Calculated properties

crystal & system & theory & remark & result \\
\hline
InP (110) surface, otherwise clean & reaction AsH2C(CH3)3(g) + Cl* → AsHC(CH3)3* + HCl(g) (exchange with a surface group; the molecule's H atom bonds to the surface group's Cl atom, and the rest of the molecule stays on the surface) at a surface In atom, a neighbouring P bears H, 1.47 nm² cell & HSE06-D3(BJ)//r2SCAN+rVV10 & not checked against measurements & adsorption energy before reaction (negative if bound) -1.25 eV; E$_{rxn}$ (separated products vs. separated reactants) 0.53 eV \\
otherwise H-saturated 3C-SiC(001)-2×1 slab & reaction SiH2Cl2(g) → SiHCl2* + H* (dissociative adsorption) at the two atoms of one dimer (bare Si and bare Si), 1.52 nm² cell & r2SCAN+rVV10 & not checked against measurements & adsorption energy before reaction (negative if bound) -0.53 eV; overall reaction energy, from the separated reactants to the product -3.14 eV \\
bare bixbyite In$_2$O$_3$(111) slab & etch step SF4(g) → F (on 2 In) + SF3 (on 1 O) (SF4 breaking its S-F bond), 1.78 nm² cell & r2SCAN+rVV10 & not checked against measurements & reactant adsorption energy (negative if bound) -0.80 eV; energy of the product state with respect to the non-interacting reactants -2.01 eV \\
low-quartz SiO$_2$(10$\bar{1}$0) with 7.6 vicinal silanols per nm² & reaction O-H* + SiH3(NiPr2) → O-SiH3* + HNiPr2 (first ligand exchange), 1.31 nm² cell & ωB97M-V//r2SCAN+rVV10 & not checked against measurements & adsorption energy before reaction (negative if bound) -0.76 eV; E$_{rxn}$ (separated products vs. separated reactants) -0.67 eV; E(adsorbed products) − E(separated reactants), before desorption -1.06 eV; desorption energy of the gaseous product 0.39 eV \\
diamond(111), with one H on each top C atom & etch step (*C)3CH + H(g) → (*C)2CH2 + *C• (H• breaking the C-C back bond), 0.88 nm² cell & HSE06-D3(BJ)//r2SCAN+rVV10 with a CCSD(T) cluster correction & not checked against measurements & reactant adsorption energy (negative if bound) 0.04 eV; energy of the product state with respect to the non-interacting reactants 1.72 eV \\
clean Si(001)-(2×1) & reaction SiH3Cl(g) → SiH3* + Cl* (dissociative adsorption; the two halves go to facing atoms of two dimer rows) at whichever two nearby dimer atoms give the lowest path (bare Si and bare Si), 2.36 nm² cell & HSE06-D3(BJ)//r2SCAN+rVV10 & not checked against measurements & adsorption energy before reaction (negative if bound) -0.69 eV \\
LiF(100) surface & ligand transfer F* + TaCl5 → Cl* + TaFCl4, which hands Cl to a top Li atom (originally bonded to 5 F), 1.18 nm² cell & ωB97M-V//r2SCAN+rVV10 & not checked against measurements & adsorption energy before reaction (negative if bound) -1.41 eV; reaction energy at infinite separation of both reactants and products -0.07 eV; energy of the adsorbed products relative to the separated reactants, before desorption -1.25 eV; product desorption energy 1.18 eV \\
hydroxylated m-HfO$_2$(001) with 7.6 bridging OH per nm² & reaction O-H* + BCl3 → O-BCl2* + HCl (first ligand exchange), 1.06 nm² cell & HSE06-D3(BJ)//r2SCAN+rVV10 & not checked against measurements & reactant adsorption energy (negative if bound) -2.18 eV; energy of reaction ΔE$_r$ (reactants and products both separated) -1.77 eV; energy of reaction with all products still adsorbed, relative to the isolated reactants -2.30 eV; desorption energy of the gas-phase product 0.53 eV \\
Ge(111), with one Br on each top Ge atom & etch step (*Ge)3GeBr + H2O(g) → (*Ge)2GeBr(OH) + *GeH (H2O breaking the Ge-Ge back bond), 1.25 nm² cell & HSE06-D3(BJ)//r2SCAN+rVV10 & not checked against measurements & adsorption energy before reaction (negative if bound) -0.14 eV; reaction energy ΔE$_r$ from the isolated reactants to the product 1.50 eV \\
OH-covered a-InGaZnO$_4$ with 6.9 OH sites per nm² & reaction O-H* + Sn(iPr)(NMe2)3 → O-Sn(iPr)(NMe2)2* + HNMe2 (first ligand exchange), 1.16 nm² cell & rev-vdW-DF2//r2SCAN+rVV10 & not checked against measurements; one patch of a glass that a learned potential made & reactant adsorption energy (negative if bound) -1.45 eV; energy of reaction ΔE$_r$ (reactants and products both separated) -1.50 eV; energy of the separated products relative to the separated reactants for the best site identified -2.00 eV; energy of reaction with all products still adsorbed, relative to the isolated reactants -2.02 eV; desorption energy of the gas-phase product 0.52 eV \\
hydroxylated m-ZrO$_2$($\bar{1}$11) with 4.5 bridging OH per nm² & reaction O-H* + AlCl3 → O-AlCl2* + HCl (first ligand exchange), 1.33 nm² cell & RPBE//r2SCAN+rVV10 & not checked against measurements; includes a rearrangement of the surface & reactant adsorption energy (negative if bound) -2.04 eV \\
otherwise clean GaP(110) & reaction AsH2C(CH3)3(g) + CH3* → AsHC(CH3)3* + CH4(g) (exchange with a surface group; the molecule's H atom bonds to the surface group's C atom, and the rest of the molecule stays on the surface) at a surface Ga atom, a neighbouring P bears H, 1.25 nm² cell & RPBE//r2SCAN+rVV10 & not checked against measurements & reactant adsorption energy (negative if bound) -0.10 eV; energy of reaction ΔE$_r$ (reactants and products both separated) -0.29 eV; energy of reaction with all products still adsorbed, relative to the isolated reactants -0.12 eV; desorption energy of the gas-phase product -0.17 eV \\
β-Si$_3$N$_4$(0001) surface terminated with 6.0 Cl and 6.0 NH per nm² & etch step Cl2(g) → Cl (near the surface, with no covalent bond to it) + Cl (on the site's own Si), with the surface's Si-Cl parted, which frees Cl, where Cl isn't free, but shares its unpaired electron with Cl, 2.6 Å away (the first reaction of Cl2 near the Si-N back bond (to *N) of (*N)2(*NH)SiCl), 1.50 nm² cell & HSE06-D3(BJ)//r2SCAN+rVV10 with a ωB97M-V cluster correction & not checked against measurements & adsorption energy before reaction (negative if bound) -0.21 eV \\
AlN(0001), with three F for every four top Al atoms & ligand transfer F* + Hacac → acac* + HF, which hands acac to a top Al atom (originally bonded to 3 N and 3 F), 1.33 nm² cell & r2SCAN+rVV10 & not checked against measurements; the polar slab has an unscreened field & adsorption energy before reaction (negative if bound) -3.83 eV; energy of the adsorbed products relative to the separated reactants, before desorption -3.73 eV; ΔE$_{rxn}$ (separated reactants → separated products, lowest-energy surface configuration found) -2.20 eV \\
adsorbate-free InSb(110) & reaction Sb(CH3)3(g) → Sb(CH3)2* + CH3* (dissociative adsorption; Sb(CH3)2 goes to the Sb atom and CH3 to the In atom) at two bonded surface atoms (bare In and bare Sb), 1.80 nm² cell & RPBE//r2SCAN+rVV10 & not checked against measurements & adsorption energy before reaction (negative if bound) -0.12 eV; overall reaction energy, from the separated reactants to the product 0.17 eV \\
clean (110) facet of rutile-structured TiO$_2$ & ligand transfer O* + BF3 → O-BF2* + F*, which hands F to a top Ti atom (originally bonded to 5 O), 1.15 nm² cell & HSE06-D3(BJ)//r2SCAN+rVV10 & not checked against measurements; sensitive to the slab's thickness & adsorption energy before reaction (negative if bound) -0.95 eV; reaction energy ΔE$_r$ from the isolated reactants to the product -1.46 eV; reaction energy from the separated reactants to the product, at the best site found -1.46 eV \\